DFT results

When Ni3Sn4 [C2/m] is calculated with r²SCAN + SOC + Boltzmann transport (remark: the same calculation in r2SCAN missed its lab check), the phonon-limited electrical resistivity along the a axis at 373 K, ρ_xx is 27.2 μΩ cm, the ρ_yy at 373 K (phonon-limited, along b) is 12.2 μΩ cm, the zz component of the phonon-limited resistivity tensor at 373 K is 22.6 μΩ cm, the phonon-limited resistivity at 373 K, xz component is 8.33 μΩ cm and the ρ_ph,avg at 373 K (average over directions) is 17.3 μΩ cm.